Computed values

| compound | space group | case | method | remark | d(Hf–C) for the 3 closest C neighboring Hf or its starting site [Å] | Hf–C stretching force constant for the 3 nearest C atoms among the neighbors of Hf and of its initial site [eV/Å²] | d(Hf–Si) for the 3 closest Si neighboring Hf or its starting site [Å] | Hf–Si stretching force constant for the 3 nearest Si atoms among the neighbors of Hf and of its initial site [eV/Å²] | hafnium–silicon separation for the 4th closest Si in the combined coordination environment of Hf and its unrelaxed site [Å] | Hf–Si bond-stretching force constant (4th closest Si atom among the neighbours of Hf and of its original site) [eV/Å²] |
|---|---|---|---|---|---|---|---|---|---|---|
| 3C-SiC | F-43m | Hf on C's site, neutral, Hf relaxed off the site, like an interstitial beside a vacancy | HSE06 | from a small supercell, whose images affect the defect strongly | 2.33 | 6.0 | 2.33 | 17.3 | 2.72 | 4.6 |